{"compound": "AlTaO4", "space_group": "Pbcn", "system": "(010) surface, ending in 2 O over Al, from the bulk band edges", "method": "HSE06", "ionization potential [eV]": 7.9}
{"compound": "monoclinic ZrNbO4(010) surface", "space_group": "C2/m", "system": "terminated by ZrNbO4 over ZrNbO4, from the bulk band edges", "method": "r²SCAN", "ionization potential [eV]": 4.0}
{"compound": "6H-A phase of Ba3NiSb2O9(10-10) surface", "system": "terminated by half a layer of Ba2Ni2 over O, from the bulk band edges", "method": "r2SCAN+U", "ionization potential [eV]": 5.1}
{"compound": "cubic ordered Mg0.25Cd0.75Te(110) surface", "space_group": "P-43m", "system": "terminated by Cd2Te2 over MgCdTe2, from the bulk band edges", "method": "r2SCAN+rVV10", "ionization potential [eV]": 5.8}
{"compound": "monoclinic Bi2OS2(100) surface", "space_group": "C2/m", "system": "terminated by S over Bi, from the bulk band edges", "method": "r2SCAN+rVV10", "ionization potential [eV]": 5.4}
{"compound": "trigonal CaIr2O6(10-11) surface", "space_group": "P-31m", "system": "terminated by O over O and Ir, from the bulk band edges", "method": "HSE06", "ionization potential [eV]": 6.3}
{"compound": "rhombohedral MnPSe3(10-11) surface", "space_group": "R-3", "system": "terminated by Se over Mn, Se, Se and P, from the bulk band edges", "method": "r2SCAN+rVV10", "ionization potential [eV]": 5.3}
{"compound": "monoclinic Sr2CaWO6(001) surface", "system": "terminated by 2 O over CaW, from the bulk band edges", "method": "r²SCAN", "ionization potential [eV]": 6.1}
{"compound": "tetragonal ordered CdSn0.5Si0.5As2(001) surface", "space_group": "I-4", "system": "terminated by half a layer of CdSn over 2 As, from the bulk band edges", "method": "r2SCAN+rVV10", "ionization potential [eV]": 4.8}
{"compound": "cubic La3Au3Bi4(100) surface", "space_group": "I-43d", "system": "terminated by half a layer of La2Au2 over 2 Bi, from the bulk band edges", "method": "HSE06", "ionization potential [eV]": 4.1}
{"compound": "monoclinic LaZnB5O10(001) surface", "space_group": "P21/c", "system": "terminated by BO (out of BO2) over O (out of BO2) and B, from the bulk band edges", "method": "HSE06", "ionization potential [eV]": 8.3}
{"compound": "berthierite (FeSb2S4)", "space_group": "Pnma", "system": "(001) face, terminated by S over S and Fe, from the bulk band edges", "method": "HSE06", "ionization potential [eV]": 6.2}